We ran MACE-MPA-0 (machine-learned potential) on Ca2Si2AsP2Cl3 (space group Cm) and found that its cell volume per atom is 25.2 Å³ per atom.

When the Ta-Co-Ag compound TaCo2Ag (space group P4/mmm) is calculated with PET-OMat-S (machine-learned potential), the minimum optical phonon frequency ω_min at the Γ point (imaginary modes negative) is 91.28 cm^-1.